## S in P-1, at 1 gigapascals
rev-vdW-DF2 results
E_onset (α = 10 μm⁻¹): 2.441 eV
reflectance at 589 nm: 26.64 %
RI at 589 nm: 3.131
extinction coefficient k at 589 nm: 0.072
RI at 193 nm: 2.000
extinction coefficient k at 193 nm: 0.926
expt.: S (α, orthorhombic, Fddd) at ambient pressure: refractive index 2.0377 (at 589 nm, orthorhombic)

## BaCaCdP2 in Cmc21
SG4 results
calculated bandgap energy: 0.78 eV

## Ti5Au in P4/mmm
r²SCAN results
calculated bandgap energy: 0.00 eV

## CoCu2AuIn2 in P-4m2
PBEsol results
density of states N(E) averaged over approximately E_F ± 0.2 eV: 0.482 states/eV per atom